[the study of a defect in HSE06 (with r2SCAN's lattice and size correction)] scheelite scandium vanadate, interstitial Co: defect's donor level by HSE06, below the conduction-band bottom = 1.46 eV, defect's acceptor level by HSE06, above the valence-band top = 2.85 eV, defect's deepest level by HSE06, from the nearer band edge = 2.04 eV
[the study of a defect in HSE06 (with r2SCAN's lattice and size correction)] BiAl2As (space group I-42d), Cr substitutional on Al: defect's donor level by HSE06, below the conduction-band bottom = 1.33 eV, defect's acceptor level by HSE06, above the valence-band top = 0.58 eV, defect's deepest level by HSE06, from the nearer band edge = 0.58 eV
[the study of a defect in HSE06 (with r2SCAN's lattice and size correction)] karrooite (magnesium dititanate), La substitutional on Mg: defect's donor level by HSE06, below the conduction-band bottom = 0.38 eV, defect's deepest level by HSE06, from the nearer band edge = 0.98 eV
[the study of a defect in HSE06 (with r2SCAN's lattice and size correction)] ZrHf7O16 (space group P-1), Ta substitutional on Hf: defect's donor level by HSE06, below the conduction-band bottom = 1.14 eV, defect's acceptor level by HSE06, above the valence-band top = 5.09 eV, defect's deepest level by HSE06, from the nearer band edge = 1.14 eV
[the study of a defect in HSE06 (with r2SCAN's lattice and size correction)] Zn7MgSe8 (space group F-43m), C substitutional on Zn: defect's donor level by HSE06, below the conduction-band bottom = 0.76 eV, defect's acceptor level by HSE06, above the valence-band top = 1.91 eV, defect's deepest level by HSE06, from the nearer band edge = 0.76 eV
[the study of a defect in HSE06 (with r2SCAN's lattice and size correction)] IrY3O6 (space group R-3), interstitial Mg: defect's donor level by HSE06, below the conduction-band bottom = 3.22 eV, defect's acceptor level by HSE06, above the valence-band top = 2.23 eV, defect's deepest level by HSE06, from the nearer band edge = 1.70 eV
[the study of a defect in HSE06 (with r2SCAN+rVV10's lattice and size correction)] ScSbS3 (space group P21/m), interstitial Mg: defect's donor level by HSE06, below the conduction-band bottom = 0.55 eV, defect's deepest level by HSE06, from the nearer band edge = 0.55 eV
[the study of a defect in HSE06 (with r2SCAN's lattice and size correction)] TaLu3O7 (space group C2221), Mo substitutional on Lu: defect's donor level by HSE06, below the conduction-band bottom = 2.28 eV, defect's acceptor level by HSE06, above the valence-band top = 4.05 eV, defect's deepest level by HSE06, from the nearer band edge = 2.37 eV